First-principles data

InGaZnO4 (P2/m), Al_Ga-Mg_Zn pair, chemically ordered alloy by r2SCAN → binding energy of the complex ((Al_Ga-Mg_Zn)[0] formed from Al_Ga[0] + Mg_Zn[0], isolated defects minus complex) 0.01 eV
monoclinic ZrO2, Mg_Zr-Sc_Zr pair by HSE06 → binding energy of the complex (Fermi level in the middle of the gap, isolated defects minus complex) -0.30 eV, binding energy of the complex (Fermi level at the conduction band minimum, isolated defects minus complex) -0.30 eV
4H-SiC, Cl_C-C_i pair by HSE06 (remark: Cl_C–C_i(+1) has rearranged away from the named sites) → binding energy of the complex (Fermi level at the valence band maximum, isolated defects minus complex) -2.34 eV, binding energy of the complex (Fermi level in the middle of the gap, isolated defects minus complex) 3.35 eV
zinc-blende Si0.5Ge0.5 (F-43m), Sb_Si-V_Ge pair, chemically ordered alloy by HSE06 (remark: Sb_Si–v_Ge(-1) can rearrange into a lower defect; Sb_Si–v_Ge can rearrange into a lower defect; v_Ge(-1) can rearrange into a lower defect) → binding energy of the complex (Fermi level in the middle of the gap, isolated defects minus complex) 1.63 eV
monoclinic HfO2 (P21/c), Si_Hf-W_Hf pair by PBE0 (remark: some electrons of Si_Hf–W_Hf(-3) may be the host's own; some electrons of Si_Hf(-2) may be the host's own) → binding energy of the complex ((Si_Hf-W_Hf)[3-] formed from Si_Hf[2-] + W_Hf[-], isolated defects minus complex) -0.48 eV
wurtzite AlN (P63mc), Ga_Al-S_N pair by HSE06 → binding energy of the complex ((Ga_Al-S_N)[+] formed from Ga_Al[0] + S_N[+], isolated defects minus complex) 0.13 eV, binding energy of the complex ((Ga_Al-S_N)[0] formed from Ga_Al[0] + S_N[0], isolated defects minus complex) 0.24 eV, binding energy of the complex ((Ga_Al-S_N)[-] formed from Ga_Al[0] + S_N[0] + e⁻, isolated defects minus complex) 0.55 eV
wurtzite GaN (P63mc), Fe on Ga's site next to S on N's site by HSE06 → binding energy of the complex ((Fe_Ga-S_N)[+] formed from Fe_Ga[0] + S_N[+], isolated defects minus complex) 0.10 eV, binding energy of the complex ((Fe_Ga-S_N)[0] formed from Fe_Ga[-] + S_N[+], isolated defects minus complex) 0.97 eV
alpha-quartz GeO2 (P3121), P_Ge-V_Ge pair by HSE06 (remark: P_Ge–v_Ge(-3) may not be converged; P_Ge–v_Ge can rearrange into a lower defect; the host may rearrange around P_Ge(-1); v_Ge(-4) may not be converged; v_Ge can rearrange into a lower defect) → binding energy of the complex (Fermi level at the conduction band minimum, isolated defects minus complex) 2.51 eV
α-Al2O3, Ca_Al-Ca_Al pair by PBE0 (remark: the host may rearrange around Ca_Al–Ca_Al(+2)) → binding energy of the complex ((Ca_Al-Ca_Al)[2+] formed from Ca_Al[+] + Ca_Al[+], isolated defects minus complex) 0.67 eV
c-Si, B_Si-Te_Si pair by HSE06 → binding energy of the complex ((B_Si-Te_Si)[+] formed from B_Si[-] + Te_Si[2+], isolated defects minus complex) 0.92 eV, binding energy of the complex ((B_Si-Te_Si)[0] formed from B_Si[-] + Te_Si[+], isolated defects minus complex) 0.61 eV
bixbyite Y2O3, Al_Y-Si_Y pair by PBE0 (remark: some electrons of Al_Y–Si_Y(-2) may be the host's own) → binding energy of the complex ((Al_Y-Si_Y)[2-] formed from Al_Y[-] + Si_Y[-], isolated defects minus complex) 0.36 eV
alpha-SnO (P4/nmm), In_Sn-Y_Sn pair by r2SCAN → binding energy of the complex ((In_Sn-Y_Sn)[0] formed from In_Sn[-] + Y_Sn[+], isolated defects minus complex) 0.42 eV
cubic In2O3, W_In-V_In pair by r2SCAN (remark: the host may rearrange around W_In–v_In(+3)) → binding energy of the complex ((W_In-V_In)[3+] formed from W_In[3+] + V_In[0], isolated defects minus complex) 1.32 eV
monoclinic Ga2O3, F_O-Sn_Ga pair by r2SCAN → binding energy of the complex ((F_O-Sn_Ga)[2+] formed from F_O[+] + Sn_Ga[+], isolated defects minus complex) -0.75 eV
zircon-type HfSiO4, V_O-V_O pair by r2SCAN → binding energy of the complex ((V_O-V_O)[4-] formed from V_O[2-] + V_O[2-], isolated defects minus complex) -0.06 eV
alpha-quartz SiO2, N_O-Zr_Si pair by r2SCAN → binding energy of the complex ((N_O-Zr_Si)[+] formed from N_O[+] + Zr_Si[0], isolated defects minus complex) -0.07 eV, binding energy of the complex ((N_O-Zr_Si)[0] formed from N_O[0] + Zr_Si[0], isolated defects minus complex) -0.33 eV, binding energy of the complex ((N_O-Zr_Si)[-] formed from N_O[-] + Zr_Si[0], isolated defects minus complex) -0.15 eV
wurtzite ZnO (P63mc), Mg_Zn-V_Zn pair by PBE0 → binding energy of the complex ((Mg_Zn-V_Zn)[+] formed from Mg_Zn[0] + V_Zn[+], isolated defects minus complex) 0.00 eV, binding energy of the complex ((Mg_Zn-V_Zn)[0] formed from Mg_Zn[0] + V_Zn[0], isolated defects minus complex) -0.01 eV, binding energy of the complex ((Mg_Zn-V_Zn)[-] formed from Mg_Zn[0] + V_Zn[-], isolated defects minus complex) -0.01 eV, binding energy of the complex ((Mg_Zn-V_Zn)[2-] formed from Mg_Zn[0] + V_Zn[2-], isolated defects minus complex) 0.00 eV
ordered Hf0.5Zr0.5O2 (Pc), F_O-V_Zr pair, chemically ordered alloy by r2SCAN (remark: F_O–v_Zr can rearrange into a lower defect; v_Zr can rearrange into a lower defect) → binding energy of the complex ((F_O-V_Zr)[-] formed from F_O[+] + V_Zr[2-], isolated defects minus complex) 1.05 eV, binding energy of the complex ((F_O-V_Zr)[3-] formed from F_O[+] + V_Zr[4-], isolated defects minus complex) 1.55 eV
A-La2O3, Al_La-Hf_La pair by PBE0 (remark: the host may rearrange around Al_La–Hf_La(+2)) → binding energy of the complex ((Al_La-Hf_La)[2+] formed from Al_La[+] + Hf_La[+], isolated defects minus complex) 0.10 eV
Si2N2O (Cmc21), Al on Si's site next to C on N's site by HSE06 (remark: the host may rearrange around Al_Si–C_N(+2)) → binding energy of the complex ((Al_Si-C_N)[2+] formed from Al_Si[+] + C_N[+], isolated defects minus complex) 1.85 eV
α-Ge, Sb_Ge-Si_Ge pair by HSE06 → binding energy of the complex ((Sb_Ge-Si_Ge)[+] formed from Sb_Ge[+] + Si_Ge[0], isolated defects minus complex) -0.01 eV